Q: What does r2SCAN meta-GGA give for HfC in Fm-3m (in tension along [111], other stresses relaxed)?
A: The bond distance r_Hf–C (bond with the largest elongation, ε_tensile = 0%) is 2.320 Å, the bond distance r_Hf–C (bond with the largest elongation, ε_tensile = 1%) is 2.325 Å, the bond distance r_Hf–C (bond with the largest elongation, ε_tensile = 2.5%) is 2.333 Å, the bond distance r_Hf–C (bond with the largest elongation, ε_tensile = 5%) is 2.347 Å, the bond distance r_Hf–C (bond with the largest elongation, ε_tensile = 7.5%) is 2.362 Å and the bond distance r_Hf–C (bond with the largest elongation, ε_tensile = 10%) is 2.378 Å.